HSEsol gives ordered Hf<sub>0.75</sub>Zr<sub>0.25</sub>O<sub>2</sub> (No. 25) a computed E<sub>gap</sub> of 6.07 eV.

DFT-PBE gives MnFePtNi (Pmm2) (+1% biaxial strain in the (010) plane) (remark: doubtful) an a of 2.753 Å, a unit cell dimension b of 3.546 Å, a cell length c of 5.450 Å, a ρ<sub>calc</sub> of 11.38 g cm⁻³, a mean nearest-neighbor separation of 2.604 Å and a min. Ni–1NN distance of 2.578 Å.

DFT-PBEsol predicts that a 2D form of gallium(II) selenide (GaSe) has an electron affinity χ of 3.74 eV.

DFT-PBEsol predicts that Co3Ni3Sn4TeS3 (Cm) (-2.4% uniaxial strain along [010]) has a mean density of states in a window of roughly ±0.4 eV centred on E<sub>F</sub> of 0.646 states/eV per atom, an elastic strain energy of 3.577 meV per atom and a uniaxial stress σ (positive in tension) of -3.129 GPa.

DFT-PBE predicts that TiCoNiSi6 (P3m1) (+2% uniaxial strain along [11-20]) has a V/N of 14.3 Å^3/atom.

DFT-PBE predicts that Ba<sub>2</sub>H<sub>3</sub>NSe<sub>6</sub> (No. 189) (remark: without LO-TO splitting) has an ω<sub>max</sub>(Γ) of 2265 cm-1.

DFT-PBEsol gives ordered AlP<sub>0.5</sub>As<sub>0.5</sub> (No. 160) ((0001) biaxial strain, ε = +1.5%) a V/N of 22.1 Å^3/atom.

DFT-PBE gives AgTa<sub>2</sub> (No. 164) a Debye characteristic temperature from elastic data of 227.0 K.

DFT-PBE gives Al<sub>3</sub>Mg (No. 65) ((001) biaxial strain, ε = -3%) a mean density of states in a window of roughly ±0.2 eV centred on E<sub>F</sub> of 0.376 states/eV per atom and an avg. in-plane stress (+ = tension) of -4.379 GPa.

DFT-PBEsol predicts that RuPtIr4Si6 (I-42m) has a V/N of 15.5 Å^3/atom.

DFT-r2SCAN gives fluorite cerium dioxide an a of 5.435 Å, a ρ<sub>calc</sub> of 7.121 g cm⁻³ and a mean nearest-neighbor separation of 2.353 Å. Measurements on it find a = 5.411 Å (cerianite) and a density of 7.3 g/cm³ (approximate).

DFT-PBEsol gives sodium tantalum oxide (NaTaO<sub>3</sub>) (No. 161) a Hill shear modulus of 67.68 GPa, a VRH-averaged elastic modulus E of 174.3 GPa, an elastic modulus C<sub>11</sub> of 258.9 GPa, an elastic modulus C<sub>12</sub> of 69.49 GPa, an elastic modulus C<sub>13</sub> of 84.49 GPa and an elastic modulus C<sub>33</sub> of 235.7 GPa.

DFT-PBE gives ordered HgSe<sub>0.4</sub>Te<sub>0.6</sub> (No. 160) ((001) biaxial strain, ε = +1%) an elastic strain energy of 1.428 meV per atom and an avg. in-plane stress (+ = tension) of 0.664 GPa.

r²SCAN0 gives Tl<sub>2</sub>Cs<sub>2</sub>Br<sub>3</sub>Cl<sub>3</sub> (No. 42) (+1.6% [010] uniaxial strain, lateral dimensions fixed) a computed E<sub>gap</sub> of 2.26 eV.

DFT (LDA) gives orthorhombic silicon disulfide ((001) biaxial strain, ε = +2.4%) a reciprocal of the direction-averaged inverse hole effective mass of 1.638 mₑ.

DFT-PBE predicts that HfNbV<sub>2</sub>O<sub>8</sub> (C2/m, No. 12) (under biaxial strain of -1.2% in the (100) plane) has a mean density of states in a window of roughly ±0.4 eV centred on E<sub>F</sub> of 0.493 states/eV per atom, a spin polarisation near the Fermi level of 98.17 %, a largest single-site spin moment (m<sub>max</sub>) of 1.411 Bohr magnetons, an elastic strain energy of 2.536 meV per atom and an avg. in-plane stress (+ = tension) of -2.983 GPa.

DFT-r2SCAN predicts that Ti2V2CN (C2/m) has an a of 9.092 Å, a unit cell dimension b of 6.845 Å, a cell length c of 5.990 Å, a ρ<sub>calc</sub> of 5.286 g cm⁻³, a mean nearest-neighbor separation of 2.022 Å and a ∠(a, c) of the conventional cell of 131.1 deg.

DFT-r2SCAN predicts that AlBSb<sub>2</sub> (No. 160) has a V/N of 23.8 Å^3/atom.

DFT-PBEsol gives PtCoFe<sub>6</sub> (No. 38) a ΔH<sub>f</sub> of -0.02 eV/atom.

RPBE gives CoTi (No. 221) (8 GPa) (remark: doubtful) a magnetic moment per atom of 0.42 Bohr magnetons per atom.

PET-OMat-S (machine-learned potential) gives CuAu-ordered InGaSb2 (P-4m2) (+0.8% uniaxial strain along [100]) (remark: without LO-TO splitting) an ω<sub>max</sub>(Γ) of 190 cm-1.

DFT-PBEsol gives YGdAs<sub>2</sub> (No. 166) a magnetic moment per atom of 1.74 Bohr magnetons per atom.

DFT-PBE predicts that ZrFe<sub>2</sub>PbO<sub>6</sub> (No. 146) (+2% [0001] uniaxial strain) has an a of 5.434 Å, a cell length c of 14.59 Å, a ρ<sub>calc</sub> of 6.758 g cm⁻³, a mean nearest-neighbor separation of 2.028 Å, a min. Fe–1NN distance of 1.927 Å and a distance from Fe to its farthest first-shell neighbor of 2.182 Å.

optB88-vdW gives Pb4SSe3 (Pm) (at 6 GPa) a V/N of 26.5 Å^3/atom.